{"formula": "A15 triniobium germanide", "xc": "DFT-r2SCAN", "remark": "the magnetic order is undecided", "magnetization M [μB/atom]": 0.14}
{"formula": "Tl2Sn2Se3", "sg": "#166", "xc": "DFT-PBE", "magnetization M [μB/atom]": 0.00}
{"formula": "RbScCl2F2", "sg": "#123", "xc": "DFT-r2SCAN", "magnetization M [μB/atom]": 0.00}
{"formula": "strontium silicofluoride (SrSiF6)", "sg": "#166", "xc": "DFT-r2SCAN", "magnetization M [μB/atom]": 0.00}